When Cu$_{4}$OS [P$\bar{4}$3m] is calculated with DFT (LDA), the m$_{h}$* (harmonic average over directions) is 0.349 m₀.

We ran r2SCAN+D3(BJ) on Sn$_{3}$S$_{2}$Se$_{4}$ [C2/m] and found that its theoretical minimum direct band gap is 1.387 eV.

When cristobalite-type BPO4 [I-4] is calculated with PBE0@PBE, the theoretical largest spacing between adjacent energy levels near the Fermi level is 10.33 eV and the theoretical HOMO-LUMO gap is 10.33 eV.

We ran revPBE+D3(BJ) on V$_{Sb}^{0}$ in CuPt-type Ga$_{2}$AsSb (28 atoms per supercell, pure elements as reference) (remark: doubtful: it includes the strain energy of another functional's geometry) and found that its E$_{f}$ is 2.68 eV.

We ran SCC-DFTB (tight binding) on a (001) slab of fcc Ag (film thickness 8.1 Å) and found that its electronic density of states near the Fermi level (within about 0.2 eV) is 0.266 states/eV per atom.

We ran PET-OMat-S (machine-learned potential) on the (11-20) surface of BeZn3S3Se [P3m1] (3.7 Å film) and found that its surface energy per unit area is 0.21 J m⁻².

We ran DFT-PBE on a (110) slab of tetragonal WSi$_{2}$ (film thickness 13.6 Å) (remark: doubtful: it includes the strain energy of another functional's geometry) and found that its surface energy per unit area is 2.27 J m⁻².

When a (100) slab of NiAgIn$_{4}$ [I422] (film thickness 6.8 Å) is calculated with DFT-PBE, the electronic density of states near the Fermi level (within about 0.2 eV) is 0.484 states/eV per atom.

We ran r2SCAN+D3(BJ) on In2TeSe [R3m] and found that its theoretical largest spacing between adjacent energy levels near the Fermi level is 0.613 eV and its theoretical HOMO-LUMO gap is 0.613 eV.

When a (11$\bar{2}$0) slab of Ba$_{2}$ScTaS$_{6}$ [R$\bar{3}$] (film thickness 14.1 Å) is calculated with PET-OMAD-S (machine-learned potential), the surface energy per unit area is 0.49 J m⁻².

When a (001) slab of CoCu$_{2}$ [I4/mmm] (film thickness 11.0 Å) is calculated with DFT-PBEsol, the vacuum work function is 4.75 eV.

We ran DFT-r2SCAN on Ge substituting for Al (next to 10 Al and 2 Mo) in MoAl5 [C2/c] (1 in 30) and found that its cell parameter a is 8.499 Å, its b lattice parameter is 4.900 Å, its length of lattice vector c is 9.196 Å, its average distance from the dopant site to its 12 nearest neighbors is 2.789 Å and its relative change in volume per atom is 0.074 %.

When Nb2O5 (phase not stated) is measured, the formation enthalpy is -1905 kJ/mol, or -2.821 eV/atom (298 K). We ran DFT-PBE on B-Nb2O5 [C2/c] (remark: doubtful: it includes the strain energy of another functional's geometry) and found that its ΔH$_{f}$ is -2.69 eV atom⁻¹.

When Cd3ZnTeSe3 [Amm2] is calculated with GLLB-SC, the m$_{h}$* (harmonic average over directions) is 0.239 m₀.

We ran DFT-PBEsol on C$_{N}$ in theta-TaN [P$\bar{6}$m2] (sublattice concentration 1/18) and found that its cell parameter a is 2.929 Å, its length of lattice vector c is 2.868 Å, its average distance from the dopant site to its 6 nearest neighbors is 2.214 Å and its relative change in volume per atom is 0.306 %.

We ran DFT-r2SCAN on a sheet of WSSe (remark: doubtful) and found that its VBM depth below vacuum is 5.27 eV.